DFT results

GeSi5 (Pmm2, orthorhombic) by LDA -> calculated largest energy gap near the Fermi level 0.406 eV, calculated energy separation between the highest filled and lowest empty states 0.406 eV
In2Al5P2As5 (Cm), Pb substituting for In (next to 4 As), 1 in 6 by r2SCAN -> energy of substitution 1.67 eV